Relaxed structures from a DFT study of Zn on Si's site next to interstitial Fe in Si (Fd-3m)

They can include metastable forms and reference structures, such as a clean host or a free molecule. Learned potentials proposed many of the starting structures, and made any amorphous part.

A periodic cell (FeSi255Zn, charge -1, net moment 3 μB), relaxed in DD-r2SCAN (8.5% exact exchange):
257
Lattice="-10.8755 10.8755 10.8755 10.8755 -10.8755 10.8755 10.8755 10.8755 -10.8755" pbc="T T T"
Si 9.526 9.516 -9.516
Si 10.895 8.16 -8.161
Si 8.162 10.875 -8.157
Si 9.525 6.804 -6.805
Si 6.8 9.516 -6.798
Si 10.877 5.441 -5.439
Si 16.303 5.437 -5.434
Si 8.16 8.156 -5.439
Si 5.438 10.874 -5.438
Si 10.852 10.873 -5.415
Si 8.153 13.595 -5.437
Si 4.08 4.084 -4.081
Si 9.517 4.082 -4.08
Si 14.956 4.075 -4.073
Si 6.798 6.798 -4.08
Si 12.243 6.804 -4.088
Si 4.078 9.516 -4.077
Si 9.499 9.518 -4.062
Si 6.794 12.235 -4.076
Si 5.428 2.723 -2.719
Si 10.877 2.722 -2.719
Si 16.311 2.716 -2.715
Si 2.718 5.435 -2.716
Si 8.155 5.437 -2.717
Si 13.593 5.44 -2.722
Si 5.437 8.155 -2.718
Si 10.876 8.156 -2.722
Si 2.718 10.876 -2.718
Si 8.144 10.874 -2.707
Si 5.437 13.594 -2.718
Si 9.518 1.368 -1.355
Si 14.954 1.357 -1.356
Si 1.367 4.068 -1.352
Si 6.797 4.075 -1.359
Si 12.236 4.082 -1.36
Si 4.079 6.794 -1.358
Si 9.518 6.798 -1.361
Si 1.361 9.516 -1.356
Si 6.789 9.515 -1.351
Si 4.076 12.236 -1.357
Si 9.513 12.235 -1.357
Si 4.042 17.642 -1.39
Si 1.375 20.367 -1.356
Si 0.02 -0.005 0.004
Si 10.873 0.001 0.002
Si 16.315 -0.001 0.001
Si 2.723 2.699 0.004
Si 8.156 2.723 0.01
Si 13.594 2.72 0
Si 0.001 5.434 -0.001
Si 5.435 5.432 0.002
Si 10.878 5.442 0.001
Si 2.719 8.155 0.001
Si 8.155 8.155 0.001
Si -0.002 10.876 0
Si 5.433 10.876 0.005
Si 2.717 13.596 0.002
Si -0.005 16.313 0.01
Si 5.432 16.295 0.006
Si 6.793 1.343 1.335
Si 1.375 17.676 1.335
Si 14.954 -1.358 1.361
Si 9.513 -1.349 1.37
Si 1.337 1.381 1.385
Si 12.234 1.361 1.36
Si 17.676 1.359 1.36
Si 4.078 4.068 1.36
Si 9.519 4.084 1.357
Si 14.954 4.079 1.359
Si 1.36 6.793 1.36
Si 6.795 6.794 1.359
Si 12.237 6.8 1.359
Si -1.361 9.515 1.359
Si 4.076 9.515 1.361
Si 9.515 9.516 1.359
Si 1.357 12.236 1.36
Si 6.794 12.236 1.361
Si 4.067 14.956 1.37
Zn 3.97 -1.251 1.467
Si 10.873 -2.717 2.721
Si 16.315 -2.718 2.718
Si 8.144 0.002 2.721
Si 13.593 -0.001 2.718
Si -0.023 2.742 2.716
Si 5.433 2.699 2.715
Si 10.872 2.719 2.719
Si 16.314 2.718 2.717
Si 2.719 5.432 2.718
Si 8.153 5.435 2.72
Si 13.594 5.438 2.72
Si 0 8.155 2.717
Si 5.436 8.155 2.718
Si 10.874 8.156 2.719
Si -2.72 10.875 2.72
Si 2.72 10.877 2.718
Si 8.155 10.876 2.719
Si -0.001 13.598 2.719
Si 5.436 13.596 2.721
Si -2.716 16.316 2.72
Si 2.716 16.326 2.721
Si 2.657 0.062 2.781
Si 9.518 -4.074 4.087
Si 14.954 -4.075 4.076
Si 6.793 -1.384 4.062
Si 12.234 -1.359 4.08
Si 1.337 -1.334 4.1
Si -1.361 1.363 4.082
Si 4.053 1.381 4.1
Si 9.51 1.357 4.076
Si 14.954 1.355 4.074
Si 1.355 4.08 4.082
Si 6.79 4.068 4.07
Si 12.233 4.077 4.077
Si -1.362 6.799 4.078
Si 4.078 6.793 4.078
Si 9.512 6.796 4.076
Si -4.081 9.518 4.08
Si 1.364 9.515 4.074
Si 6.793 9.516 4.076
Si -1.359 12.237 4.077
Si 4.077 12.236 4.08
Si -4.078 14.958 4.076
Si 1.361 14.959 4.076
Si 6.792 14.951 4.087
Si 10.877 -5.438 5.441
Si 16.312 -5.434 5.435
Si 2.723 -2.715 5.418
Si 8.156 -2.709 5.442
Si 13.594 -2.719 5.439
Si 5.433 -0.005 5.418
Si 10.872 0 5.438
Si 8.152 2.717 5.436
Si 13.592 2.71 5.429
Si -5.439 5.439 5.438
Si -0.001 5.441 5.438
Si 5.438 5.434 5.437
Si 10.872 5.437 5.436
Si -2.72 8.157 5.438
Si 2.72 8.155 5.437
Si 8.152 8.158 5.435
Si -5.44 10.877 5.439
Si 0.008 10.877 5.429
Si 5.437 10.876 5.439
Si -2.719 13.598 5.436
Si 2.718 13.598 5.438
Si 2.721 2.742 5.461
Si 9.517 -6.799 6.801
Si 6.797 -4.078 6.794
Si 12.236 -4.079 6.801
Si 4.078 -1.359 6.787
Si 9.519 -1.362 6.803
Si 1.355 1.363 6.799
Si 6.79 1.351 6.787
Si 12.233 1.358 6.796
Si -1.359 4.078 6.797
Si 4.075 4.095 6.814
Si 9.512 4.077 6.796
Si 14.954 4.064 6.783
Si -4.077 6.796 6.8
Si 1.359 6.799 6.8
Si 6.796 6.795 6.795
Si 12.226 6.801 6.795
Si -1.346 9.515 6.783
Si 4.078 9.515 6.798
Si 9.51 9.514 6.794
Si -4.083 12.244 6.795
Si 1.361 12.237 6.796
Si 6.798 12.233 6.801
Si 13.579 5.409 8.128
Si -5.444 8.162 8.139
Si -2.69 10.89 8.128
Si 10.877 -8.158 8.161
Si 8.155 -5.436 8.156
Si 5.435 -2.717 8.151
Si 10.878 -2.718 8.161
Si 2.719 -0.001 8.151
Si 8.153 0.001 8.154
Si -0.001 2.719 8.16
Si 5.438 2.718 8.153
Si 10.872 2.717 8.156
Si -2.718 5.436 8.155
Si 2.719 5.45 8.169
Si 8.157 5.439 8.158
Si 0 8.157 8.158
Si 5.439 8.157 8.158
Si 10.871 8.166 8.157
Si -8.159 10.877 8.169
Si 2.718 10.875 8.157
Si 8.159 10.876 8.16
Si 9.526 -9.524 9.523
Si 6.798 -6.799 9.517
Si 4.079 -4.077 9.513
Si 9.518 -4.08 9.517
Si 1.36 -1.359 9.513
Si 6.795 -1.36 9.513
Si 4.078 1.359 9.513
Si 9.511 1.357 9.515
Si -4.077 4.081 9.515
Si 1.359 4.081 9.518
Si 6.796 4.076 9.514
Si 12.226 4.076 9.52
Si -1.363 6.796 9.515
Si 4.079 6.805 9.524
Si 9.519 6.797 9.516
Si 1.358 9.518 9.518
Si 6.8 9.515 9.517
Si -4.049 9.552 9.486
Si -6.774 12.219 9.52
Si 8.16 -8.158 10.875
Si 5.437 -5.437 10.874
Si 2.719 -2.718 10.874
Si 8.155 -2.719 10.874
Si 0 -0.002 10.875
Si 5.436 -0.001 10.874
Si -2.721 2.719 10.876
Si 2.72 2.718 10.875
Si 8.152 2.716 10.877
Si 0 5.439 10.876
Si 5.439 5.438 10.876
Si -8.135 8.167 10.886
Fe -5.496 8.214 10.934
Si -2.702 8.162 10.881
Si 2.718 8.161 10.88
Si 8.162 8.158 10.878
Si -5.449 10.854 10.886
Si 9.499 -6.781 12.237
Si 6.789 -4.07 12.234
Si 4.076 -1.358 12.234
Si 1.364 1.355 12.234
Si 6.793 1.357 12.235
Si -1.346 4.064 12.234
Si 4.078 4.079 12.235
Si 9.51 4.075 12.233
Si 1.358 6.799 12.237
Si 6.8 6.798 12.234
Si -4.049 6.767 12.27
Si 8.144 -5.426 13.593
Si 5.433 -2.714 13.595
Si 2.72 -0.001 13.596
Si 0.008 2.71 13.596
Si 5.437 2.72 13.595
Si -2.691 5.409 13.61
Si 2.718 5.438 13.595
Si -5.449 8.167 13.572
Si -6.774 6.801 14.938
Si 6.794 -6.795 14.954
Si 4.076 -4.076 14.955
Si 1.357 -1.359 14.955
Si -1.359 1.358 14.956
Si 4.077 1.361 14.955
Si 1.361 4.077 14.956
Si 2.717 -2.717 16.315
Si -0.001 0 16.317
Si -2.719 2.717 16.317
Si 2.718 2.719 16.317
Si 4.067 -1.349 17.675
Si 1.361 1.357 17.678

A periodic cell (FeSi255Zn, net moment 4 μB), relaxed in r2SCAN:
257
Lattice="-10.8885 10.8885 10.8885 10.8885 -10.8885 10.8885 10.8885 10.8885 -10.8885" pbc="T T T"
Si 9.532 9.528 -9.526
Si 10.899 8.173 -8.167
Si 8.169 10.889 -8.166
Si 9.533 6.809 -6.81
Si 6.807 9.528 -6.805
Si 12.225 9.547 -6.781
Si 10.888 5.447 -5.444
Si 16.324 5.445 -5.434
Si 8.168 8.167 -5.444
Si 5.444 10.888 -5.443
Si 10.865 10.889 -5.421
Si 8.162 13.612 -5.444
Si 4.084 4.089 -4.086
Si 9.527 4.086 -4.083
Si 14.969 4.08 -4.076
Si 6.806 6.806 -4.085
Si 12.254 6.809 -4.089
Si 4.083 9.527 -4.082
Si 9.511 9.529 -4.067
Si 6.804 12.25 -4.081
Si 5.438 2.728 -2.722
Si 10.887 2.723 -2.723
Si 16.332 2.72 -2.718
Si 2.721 5.442 -2.719
Si 8.165 5.445 -2.721
Si 13.606 5.445 -2.722
Si 5.443 8.165 -2.722
Si 10.888 8.167 -2.724
Si 2.721 10.888 -2.722
Si 8.155 10.888 -2.711
Si 5.443 13.609 -2.719
Si 9.525 1.364 -1.358
Si 14.971 1.36 -1.358
Si 1.366 4.077 -1.355
Si 6.805 4.083 -1.361
Si 12.247 4.084 -1.36
Si 4.083 6.804 -1.36
Si 9.528 6.806 -1.362
Si 14.97 6.805 -1.362
Si 1.361 9.527 -1.36
Si 6.798 9.526 -1.354
Si 4.082 12.249 -1.359
Si 4.049 17.657 -1.44
Si 0.017 -0.004 0.009
Si 10.89 0.004 -0.001
Si 16.334 0.001 0.002
Si 2.723 2.71 0.007
Si 8.166 2.728 0.006
Si 13.61 2.724 0
Si 0 5.443 0
Si 5.442 5.441 0.002
Si 10.89 5.448 0.001
Si 2.722 8.165 0
Si 8.166 8.165 0.001
Si 0 10.891 -0.001
Si 5.44 10.887 0.004
Si 2.725 13.611 0.002
Si 8.163 13.609 0.001
Si -0.01 16.333 0.009
Si 6.804 1.356 1.346
Si 14.973 -1.359 1.364
Si 9.531 -1.345 1.372
Si 1.339 1.385 1.384
Si 12.25 1.364 1.363
Si 17.696 1.361 1.362
Si 4.082 4.078 1.362
Si 9.53 4.089 1.36
Si 14.971 4.085 1.361
Si 1.361 6.804 1.361
Si 6.804 6.804 1.361
Si 12.25 6.809 1.361
Si -1.361 9.529 1.36
Si 4.081 9.526 1.363
Si 9.526 9.527 1.361
Si 6.803 12.249 1.362
Si 1.361 12.251 1.364
Si 4.077 14.985 1.367
Si 1.369 17.692 1.35
Zn 3.992 -1.222 1.452
Si 10.888 -2.721 2.722
Si 16.333 -2.72 2.723
Si 8.156 0.005 2.723
Si 13.609 -0.001 2.722
Si -0.023 2.745 2.723
Si 5.437 2.71 2.721
Si 10.884 2.723 2.722
Si 16.332 2.723 2.721
Si 2.722 5.442 2.722
Si 8.163 5.442 2.723
Si 13.609 5.445 2.721
Si 0.001 8.167 2.719
Si 5.444 8.165 2.722
Si 10.887 8.166 2.723
Si -2.723 10.89 2.721
Si 2.723 10.888 2.721
Si 8.166 10.888 2.723
Si -0.002 13.612 2.723
Si 5.442 13.611 2.719
Si -2.723 16.334 2.726
Si 2.715 16.339 2.729
Si 2.656 0.061 2.788
Si 9.53 -4.075 4.094
Si 14.972 -4.08 4.082
Si 6.795 -1.379 4.06
Si 12.248 -1.36 4.086
Si -1.364 1.365 4.086
Si 4.06 1.385 4.105
Si 9.523 1.361 4.083
Si 14.973 1.357 4.079
Si 1.359 4.087 4.085
Si 6.799 4.077 4.078
Si 12.247 4.083 4.081
Si -1.361 6.806 4.079
Si 4.083 6.804 4.083
Si 9.523 6.806 4.082
Si 1.365 9.526 4.079
Si 6.804 9.527 4.083
Si 12.246 9.528 4.084
Si 9.527 12.247 4.085
Si -1.362 12.25 4.082
Si 4.08 12.251 4.083
Si -4.084 14.972 4.085
Si 1.359 14.971 4.085
Si 6.791 14.958 4.103
Si 10.89 -5.446 5.449
Si 16.331 -5.441 5.443
Si 2.722 -2.715 5.433
Si 8.158 -2.715 5.446
Si 13.61 -2.722 5.446
Si 5.435 -0.004 5.427
Si 10.884 0 5.444
Si 8.161 2.721 5.443
Si 13.606 2.713 5.435
Si 0.001 5.45 5.443
Si 5.444 5.443 5.444
Si 10.883 5.442 5.442
Si -2.719 8.171 5.437
Si 2.725 8.167 5.443
Si 8.165 8.167 5.445
Si -5.443 10.893 5.442
Si 0.01 10.892 5.434
Si 5.445 10.891 5.444
Si -2.722 13.611 5.446
Si 2.721 13.612 5.446
Si 2.721 2.745 5.467
Si 8.168 13.604 5.454
Si 9.527 -6.805 6.81
Si 6.803 -4.082 6.807
Si 12.25 -4.083 6.809
Si 4.082 -1.36 6.8
Si 9.526 -1.361 6.807
Si 1.358 1.365 6.808
Si 6.799 1.353 6.796
Si 12.247 1.359 6.805
Si -1.357 4.082 6.801
Si 4.082 4.098 6.821
Si 9.522 4.083 6.805
Si 14.977 4.067 6.79
Si -4.073 6.804 6.798
Si 1.365 6.806 6.805
Si 6.804 6.805 6.804
Si 12.238 6.814 6.802
Si -1.344 9.525 6.788
Si 4.083 9.529 6.805
Si 9.525 9.527 6.806
Si 6.804 12.245 6.812
Si -4.087 12.253 6.807
Si 1.362 12.25 6.806
Si 13.57 5.39 8.13
Si -5.45 8.168 8.138
Si -2.695 10.889 8.139
Si 10.889 -8.167 8.171
Si 8.165 -5.443 8.168
Si 5.44 -2.721 8.165
Si 10.888 -2.721 8.168
Si 2.721 0.001 8.164
Si 8.16 -0.001 8.164
Si -0.001 2.724 8.17
Si 5.444 2.72 8.163
Si 10.879 2.715 8.164
Si -2.715 5.445 8.159
Si 8.164 5.446 8.168
Si 2.723 5.455 8.178
Si 0.007 8.171 8.163
Si 5.445 8.169 8.167
Si 10.887 8.174 8.174
Si -8.168 10.894 8.176
Si 2.723 10.89 8.167
Si 8.169 10.887 8.172
Si 9.536 -9.535 9.534
Si 6.807 -6.807 9.529
Si 9.528 -4.083 9.529
Si 1.36 -1.36 9.525
Si 6.802 -1.362 9.526
Si -1.364 1.362 9.528
Si 4.082 1.361 9.525
Si 9.52 1.357 9.528
Si -4.076 4.09 9.52
Si 1.361 4.085 9.529
Si 6.804 4.081 9.526
Si 12.23 4.07 9.542
Si -1.354 6.804 9.517
Si 4.084 6.813 9.534
Si 9.526 6.806 9.529
Si -9.505 9.51 9.538
Si 1.363 9.53 9.529
Si 6.806 9.526 9.53
Si -4.069 9.554 9.513
Si -6.791 12.244 9.529
Si 8.17 -8.168 10.889
Si 5.444 -5.443 10.888
Si 2.721 -2.72 10.887
Si 8.166 -2.72 10.887
Si -0.001 0 10.888
Si 5.442 0.001 10.887
Si 2.723 2.723 10.889
Si 8.162 2.72 10.889
Si -5.441 5.447 10.885
Si 0.003 5.448 10.89
Si 5.445 5.445 10.889
Si -8.142 8.152 10.899
Si -2.694 8.168 10.894
Si 2.723 8.171 10.893
Si 8.168 8.168 10.893
Si -5.439 10.885 10.883
Fe -5.582 8.142 11.026
Si 6.798 -4.075 12.248
Si 4.08 -1.359 12.248
Si 1.365 1.357 12.248
Si 6.802 1.36 12.249
Si -1.346 4.067 12.244
Si 4.083 4.085 12.249
Si 9.512 -6.79 12.251
Si 9.52 4.08 12.251
Si -4.005 6.768 12.284
Si 1.362 6.808 12.252
Si 6.806 6.805 12.251
Si 8.155 -5.433 13.609
Si 5.44 -2.717 13.609
Si 2.722 -0.001 13.612
Si 0.009 2.713 13.615
Si 5.444 2.724 13.611
Si 2.723 5.445 13.612
Si -5.454 8.151 13.586
Si -2.686 5.39 13.651
Si 6.803 -6.803 14.971
Si 4.08 -4.08 14.97
Si 6.803 -1.358 14.969
Si 4.081 1.364 14.971
Si 1.363 4.083 14.974
Si -6.795 6.804 14.964
Si 5.442 -5.441 16.33
Si 2.721 -2.721 16.333
Si 0 0 16.337
Si 2.722 2.723 16.336
Si 4.072 -1.345 17.69
Si 1.361 1.361 17.698

A periodic cell (FeSi255Zn, charge -1, net moment 3 μB), relaxed in r2SCAN:
257
Lattice="-10.8885 10.8885 10.8885 10.8885 -10.8885 10.8885 10.8885 10.8885 -10.8885" pbc="T T T"
Si 9.538 9.527 -9.527
Si 10.908 8.169 -8.171
Si 8.171 10.887 -8.167
Si 9.537 6.812 -6.813
Si 6.808 9.528 -6.806
Si 10.889 5.448 -5.445
Si 16.323 5.445 -5.441
Si 8.17 8.165 -5.445
Si 5.445 10.887 -5.444
Si 10.867 10.885 -5.423
Si 8.163 13.611 -5.444
Si 4.085 4.088 -4.085
Si 9.528 4.086 -4.084
Si 14.973 4.081 -4.078
Si 6.806 6.806 -4.085
Si 12.257 6.812 -4.093
Si 4.083 9.527 -4.082
Si 9.511 9.53 -4.068
Si 6.803 12.25 -4.081
Si 5.434 2.725 -2.721
Si 10.889 2.725 -2.722
Si 16.331 2.719 -2.719
Si 2.721 5.441 -2.719
Si 8.164 5.443 -2.72
Si 13.609 5.447 -2.725
Si 5.443 8.165 -2.721
Si 10.889 8.165 -2.726
Si 2.722 10.889 -2.721
Si 8.155 10.887 -2.711
Si 5.444 13.611 -2.72
Si 9.528 1.369 -1.356
Si 14.971 1.359 -1.358
Si 1.369 4.073 -1.354
Si 6.804 4.079 -1.36
Si 12.251 4.087 -1.362
Si 4.083 6.802 -1.36
Si 9.529 6.806 -1.363
Si 1.363 9.527 -1.358
Si 6.797 9.526 -1.353
Si 9.524 12.249 -1.359
Si 4.081 12.251 -1.359
Si 4.053 17.667 -1.388
Si 1.38 20.392 -1.356
Si 0.02 -0.005 0.003
Si 10.886 0.001 0.002
Si 16.334 -0.001 0.001
Si 2.727 2.702 0.003
Si 8.165 2.725 0.01
Si 13.61 2.723 0
Si 0.001 5.44 -0.001
Si 5.442 5.439 0.002
Si 10.891 5.448 0.002
Si 2.722 8.165 0.001
Si 8.165 8.165 0
Si -0.002 10.889 0
Si 5.439 10.889 0.005
Si 2.72 13.613 0.002
Si -0.003 16.333 0.01
Si 5.437 16.318 0.007
Si 6.8 1.342 1.337
Si 1.379 17.698 1.337
Si 9.523 -1.351 1.371
Si 14.972 -1.359 1.363
Si 1.341 1.38 1.384
Si 12.248 1.363 1.362
Si 17.697 1.36 1.361
Si 4.083 4.072 1.361
Si 9.529 4.088 1.359
Si 14.972 4.084 1.361
Si 1.361 6.802 1.361
Si 6.804 6.802 1.36
Si 12.251 6.808 1.361
Si -1.363 9.527 1.361
Si 4.081 9.526 1.363
Si 9.526 9.527 1.361
Si 1.359 12.25 1.362
Si 6.802 12.251 1.363
Si 4.073 14.976 1.371
Zn 3.98 -1.259 1.464
Si 10.886 -2.72 2.723
Si 16.334 -2.721 2.721
Si 8.154 0.002 2.725
Si 13.609 -0.001 2.722
Si -0.022 2.743 2.719
Si 5.441 2.702 2.717
Si 10.885 2.723 2.722
Si 16.333 2.722 2.721
Si 2.722 5.439 2.721
Si 8.163 5.441 2.723
Si 13.61 5.445 2.723
Si 0 8.165 2.721
Si 5.442 8.165 2.721
Si 10.887 8.166 2.723
Si -2.724 10.888 2.723
Si 2.722 10.89 2.722
Si 8.165 10.889 2.722
Si -0.001 13.614 2.722
Si 5.442 13.613 2.723
Si -2.72 16.335 2.723
Si 2.719 16.344 2.724
Si 2.665 0.056 2.779
Si 9.528 -4.079 4.091
Si 14.971 -4.08 4.081
Si 6.8 -1.385 4.064
Si 12.248 -1.361 4.085
Si 1.341 -1.338 4.103
Si -1.363 1.364 4.086
Si 4.06 1.38 4.103
Si 9.522 1.359 4.081
Si 14.972 1.357 4.079
Si 1.357 4.084 4.086
Si 6.798 4.073 4.075
Si 12.247 4.083 4.082
Si -1.364 6.807 4.083
Si 4.082 6.802 4.083
Si 9.523 6.804 4.082
Si -4.086 9.529 4.085
Si 1.364 9.526 4.079
Si 6.802 9.527 4.081
Si -1.361 12.251 4.082
Si 4.082 12.25 4.085
Si -4.083 14.975 4.082
Si 1.363 14.976 4.081
Si 6.8 14.97 4.091
Si 10.889 -5.445 5.447
Si 16.331 -5.441 5.442
Si 2.727 -2.719 5.424
Si 8.165 -2.713 5.447
Si 13.61 -2.722 5.445
Si 5.441 -0.005 5.424
Si 10.885 0 5.445
Si 8.162 2.721 5.443
Si 13.609 2.715 5.437
Si -5.445 5.446 5.445
Si -0.001 5.447 5.445
Si 5.445 5.441 5.443
Si 10.885 5.444 5.443
Si -2.724 8.166 5.445
Si 2.723 8.165 5.444
Si 8.162 8.168 5.442
Si -5.447 10.889 5.447
Si 0.007 10.89 5.437
Si 5.444 10.889 5.446
Si -2.723 13.613 5.443
Si 2.721 13.614 5.445
Si 2.724 2.743 5.465
Si 9.528 -6.806 6.809
Si 6.804 -4.083 6.802
Si 12.251 -4.084 6.809
Si 4.083 -1.361 6.795
Si 9.529 -1.363 6.81
Si 1.357 1.364 6.807
Si 6.798 1.353 6.795
Si 12.247 1.36 6.805
Si -1.361 4.083 6.805
Si 4.08 4.099 6.821
Si 9.524 4.082 6.804
Si 14.972 4.071 6.794
Si -4.083 6.804 6.81
Si 1.361 6.807 6.808
Si 6.804 6.804 6.803
Si 12.241 6.81 6.804
Si -1.35 9.526 6.793
Si 4.083 9.527 6.806
Si 9.522 9.525 6.803
Si 6.806 12.248 6.809
Si -4.088 12.257 6.804
Si 1.362 12.251 6.805
Si 13.597 5.419 8.141
Si -2.698 10.901 8.142
Si 10.889 -8.168 8.17
Si 8.164 -5.443 8.165
Si 5.442 -2.72 8.161
Si 10.891 -2.721 8.17
Si 2.723 -0.001 8.161
Si 8.163 0.001 8.164
Si -0.001 2.722 8.17
Si 5.445 2.721 8.163
Si 10.885 2.721 8.166
Si -2.721 5.443 8.165
Si 8.167 5.446 8.168
Si 2.723 5.455 8.178
Si -5.451 8.173 8.152
Si -0.001 8.166 8.168
Si 5.445 8.167 8.167
Si 10.885 8.176 8.167
Si -8.169 10.891 8.178
Si 2.721 10.888 8.168
Si 8.169 10.889 8.169
Si 9.537 -9.536 9.534
Si 6.807 -6.807 9.528
Si 4.083 -4.082 9.524
Si 9.529 -4.085 9.528
Si 1.361 -1.361 9.524
Si 6.804 -1.362 9.524
Si 4.082 1.36 9.524
Si 9.523 1.359 9.527
Si -4.083 4.088 9.527
Si 1.36 4.086 9.53
Si 6.804 4.081 9.526
Si 12.241 4.082 9.532
Si -1.366 6.804 9.527
Si 4.084 6.813 9.535
Si 9.53 6.806 9.528
Si 1.359 9.529 9.53
Si 6.808 9.526 9.529
Si -4.057 9.557 9.501
Si -6.782 12.23 9.532
Si 8.17 -8.168 10.888
Si 5.443 -5.444 10.887
Si 2.722 -2.721 10.887
Si 8.165 -2.722 10.887
Si 0 -0.001 10.888
Si 5.443 -0.001 10.887
Si -2.724 2.723 10.889
Si 2.723 2.722 10.888
Si 8.162 2.719 10.89
Si -0.001 5.446 10.889
Si 5.445 5.445 10.889
Si -8.139 8.179 10.901
Fe -5.5 8.221 10.945
Si -2.708 8.173 10.895
Si 2.721 8.171 10.893
Si 8.171 8.168 10.891
Si -5.457 10.86 10.901
Si 6.797 -4.076 12.249
Si 4.081 -1.359 12.249
Si 1.364 1.357 12.249
Si 6.802 1.359 12.249
Si -1.35 4.071 12.249
Si 4.083 4.084 12.249
Si 9.522 4.081 12.248
Si 6.808 6.806 12.249
Si 9.511 -6.79 12.252
Si -4.056 6.778 12.28
Si 1.359 6.808 12.251
Si 8.155 -5.433 13.61
Si 5.439 -2.718 13.611
Si 2.722 -0.001 13.612
Si 0.007 2.715 13.612
Si 5.444 2.723 13.611
Si -2.698 5.419 13.624
Si 2.721 5.445 13.611
Si -5.457 8.179 13.583
Si 6.803 -6.803 14.972
Si 4.081 -4.081 14.974
Si 1.359 -1.361 14.973
Si -1.361 1.36 14.973
Si 4.082 1.363 14.973
Si 1.362 4.082 14.973
Si -6.782 6.81 14.953
Si 2.721 -2.72 16.335
Si -0.001 0 16.336
Si -2.722 2.721 16.336
Si 2.721 2.722 16.336
Si 4.073 -1.351 17.698
Si 1.363 1.359 17.699
